Simulation summary

Within HSE06, Si_Cr in rocksalt chromium nitride (space group Fm-3m, No. 225) (1/16 substitution) (remark: not the ground state; doubtful) is found to have a net spin moment of the cell of 44.41 μB.

Bi substituting for Sn (6-fold site) in a sheet of Sn2O3 (1 in 12) was studied in r2SCAN+D3(BJ)-ATM, where its net spin moment of the cell equals 1 μB and its largest spin moment on one atom equals 0.125 μB.

Within r²SCAN, S substituting for I in Cs5Br3I2 (space group C2/m) (1 in 6) is found to have a net spin moment of the cell of 1 μB and a largest spin moment on one atom of 0.923 μB.

Neutral Sc_Tl in Na2ScTlCl6 (space group R3, No. 146) (40 atoms/cell) was studied in LDA, where its net spin moment of the cell equals 2 μB and its largest spin moment on one atom equals 0.719 μB.

Within PBEsol, a neutral vanadium-on-strontium antisite in SrAlVO5 (space group C2/c, No. 15) (32 atoms/cell) is found to have a net spin moment of the cell of 3 μB.

As substituting for S in Mg4SSe3 (space group Pmn21) (1 in 8) was studied in TASK, where its net spin moment of the cell equals 1 μB and its largest spin moment on one atom equals 0.365 μB.

Within r2SCAN+D4, a neutral Cu vacancy (4-fold site) in CsCuBr3 (space group I4/mmm) (30-atom cell) is found to have a net spin moment of the cell of 1.05 μB and a largest spin moment on one atom of 0.440 μB.

The neutral vanadium self-interstitial in BeV2O6 (space group C2, No. 5) (36 atoms/cell) was studied in PBEsol, where its net spin moment of the cell equals 5 μB.

A neutral Xe interstitial in TlCrF6 (space group R-3) (32-atom cell) was studied in r²SCAN, where its net spin moment of the cell equals 12 μB and its largest spin moment on one atom equals 2.840 μB.

Within r2SCAN+D3(BJ)-ATM, P_S (site 3 of 3) in ordered In0.875Ga0.125Se0.625S0.375 (space group P3m1, No. 156) (1/12 substitution) is found to have a net spin moment of the cell of 0.996 μB and a largest spin moment on one atom of 0.285 μB.

A neutral Se interstitial in RbAg3Se2 (space group P-3m1) (36-atom cell) was studied in r²SCAN, where its net spin moment of the cell equals 2 μB and its largest spin moment on one atom equals 0.650 μB.

Ru_Al in 2H-copper aluminum oxide (space group P63/mmc, No. 194) (with 12.5% ruthenium) was studied in AM05, where its net spin moment of the cell equals 1 μB and its largest spin moment on one atom equals 0.729 μB.

Pt_In in IGZO (space group R3m, No. 160) (1/4 substitution) was studied in AK13, where its net spin moment of the cell equals 0.970 μB and its largest spin moment on one atom equals 0.625 μB.

Within r²SCAN, I substituting for Te (site 1 of 3) in WMoSTe3 (space group Cm) (1 in 12) is found to have a net spin moment of the cell of 1 μB and a largest spin moment on one atom of 0.629 μB.

Within PBEsol+D3, neutral V_Zn in a sheet of PbZnTe2 (36 atoms/cell) (remark: doubtful) is found to have a net spin moment of the cell of 0.001 μB.

Neutral V_Cr in potassium chromite (space group P63/mmc, No. 194) (32 atoms/cell) was studied in PBEsol (remark: not the ground state), where its net spin moment of the cell equals 18 μB and its largest spin moment on one atom equals 2.520 μB.